Q: What does HSE06@PBE give for Ga5InPAs5 [Cm, No. 8] ((010)-plane biaxial strain: -1.5%)?
A: The calculated energy gap is 0.95 eV.